reaction Co(acac)3* → Co(CH3C(O)CHC(CH2)O)(acac)2* + H* on Si-terminated CoSi2(111) precovered with 6.1 H per nm², 1.49 nm² cell, acac: acetylacetonate
functional: harmonic transition-state theory on RPBE//rev-vdW-DF2
remark: any barrier to entering the layer is left out; may be too fast, as any rise to the separated fragments isn't counted
log10 of the reaction probability per collision from the gas (300 °C, if the layer doesn't block it): -28.2

the reaction Al(CH3)2Cl* → Al(CH3)2* + Cl* on Al/Co-terminated CoAl(110) precovered with 6.6 Cl per nm², 0.91 nm² cell
functional: harmonic transition-state theory on r2SCAN+rVV10//rev-vdW-DF2
remark: the same calculation in rev-vdW-DF2 missed its lab check on clean surfaces' barriers; the energy of spin polarization is rev-vdW-DF2's; the program warned about an electronic state; the layer rearranges into a higher form than its reference, and a lower one may exist; any barrier to entering the layer is left out; no saddle, and the path may rise further; the slab's lower magnetic state isn't used; may be too fast, as any rise to the separated fragments isn't counted
log10 of the reaction probability per collision from the gas (300 °C, if the layer doesn't block it): -7.3

SiHCl₃* → SiHCl₂* + Cl* on F-precovered, Si-terminated tetragonal WSi₂(112) (14.5 F/nm²), surface cell area 1.24 nm²
functional: harmonic transition-state theory on rev-vdW-DF2
remark: this method missed its lab check on clean surfaces' barriers; the layer has a lower arrangement that the search missed; the surface itself rearranges; counts from the reactant's rearranged layer; the top may be too high, as its layer is in a higher form than the reactant's; may include a further rebuilding of the surface; only an estimate, as no saddle converged
log10 of the reaction probability per collision from the gas (300 °C, if the layer doesn't block it): -20.5

Si₃H₈(ads) → SiH₃SiHSiH₃(ads) + H(ads) on Mo₃Si(110) (Si termination, Br precoverage 7.4 nm⁻²), surface cell area 1.35 nm²
functional: harmonic transition-state theory on RPBE//rev-vdW-DF2
remark: the saddle has no imaginary mode on a rigid slab
log10 of the reaction probability per collision from the gas (300 °C, if the layer doesn't block it): -28.7

dissociation of adsorbed HCOOH into adsorbed HCOO and H on CH₂CHCH₂-precovered Ir(111) (2.9 CH₂CHCH₂ per nm²), surface cell area 1.03 nm²
functional: harmonic transition-state theory on RPBE//rev-vdW-DF2
remark: any barrier to entering the layer is left out
log10 of the reaction probability per collision from the gas (300 °C, if the layer doesn't block it): -7.8

the reaction SiH3N(CH3)2* → N(CH3)2* + SiH3* on Si-terminated C54-TiSi2(111) precovered with 4.4 CH3CH(CH3)O per nm², 1.36 nm² cell
functional: harmonic transition-state theory on RPBE//rev-vdW-DF2
remark: the layer has a lower arrangement that the search missed; the surface itself rearranges; counts from the reactant's rearranged layer; the top may be too high, as its layer is in a higher form than the reactant's; the search may have missed a lower arrangement of the layer; may be too fast, as any rise to the separated fragments isn't counted
log10 of the reaction probability per collision from the gas (300 °C, if the layer doesn't block it): -44.5

reaction HI* → H* + I* on Ru(0001) precovered with 1.9 (MeCp) per nm², surface cell area 1.59 nm²
functional: harmonic transition-state theory on rev-vdW-DF2
remark: this method missed its lab check on clean surfaces' barriers; any barrier to entering the layer is left out
log10 of the reaction probability per collision from the gas (300 °C, if the layer doesn't block it): 0.0

SiH₃CH₃(ads) → CH₃(ads) + SiH₃(ads) on NiSi₂(111) (Si termination, Si precoverage 15.6 nm⁻²), surface cell area 1.15 nm²
functional: harmonic transition-state theory on RPBE//rev-vdW-DF2
log10 of the reaction probability per collision from the gas (300 °C): -22.4

reaction Ru(EtCp)2* → Ru(EtCp)* + (EtCp)* on Al-terminated RuAl(100) precovered with 13.6 H per nm², surface cell area 1.61 nm²
functional: harmonic transition-state theory on RPBE//rev-vdW-DF2
remark: any barrier to entering the layer is left out; DFT didn't follow the whole path; may be too fast, as any rise to the separated fragments isn't counted
log10 of the reaction probability per collision from the gas (300 °C, if the layer doesn't block it): -18.6

reaction Ni(EtCp)2* → Ni(EtCp)* + (EtCp)* on Al/Ni-terminated NiAl(110) precovered with 11.0 H per nm², surface cell area 1.64 nm²
functional: harmonic transition-state theory on rev-vdW-DF2
remark: this method missed its lab check on clean surfaces' barriers; any barrier to entering the layer is left out; may be too fast, as any rise to the separated fragments isn't counted
log10 of the reaction probability per collision from the gas (300 °C, if the layer doesn't block it): -4.6

surface reaction Si₃H₈* → SiH₃SiH₂SiH₂* + H* on silicon-terminated NbSi₂(10-12) precovered with 7.8 CH₃O/nm², surface cell area 1.53 nm²
functional: harmonic transition-state theory on r2SCAN+rVV10//rev-vdW-DF2
remark: the same calculation in rev-vdW-DF2 missed its lab check on clean surfaces' barriers; the barrier may be too high, as the path starts above the reactants' lowest state; the surface itself rearranges; the layer rearranges into a higher form than its reference, and a lower one may exist
log10 of the reaction probability per collision from the gas (300 °C, if the layer doesn't block it): -18.9

the reaction SiH4* → SiH3* + H* on Si-terminated tetragonal MoSi2(112) precovered with 4.8 Cl per nm², 1.24 nm² cell
functional: harmonic transition-state theory on RPBE//rev-vdW-DF2
remark: the saddle has no imaginary mode on a rigid slab; any barrier to entering the layer is left out
log10 of the reaction probability per collision from the gas (300 °C, if the layer doesn't block it): -11.4